At the PET-OMAD-S (machine-learned potential) level, Pt6Ta2Si [P-6] shows a ΔHf of -0.56 eV per atom.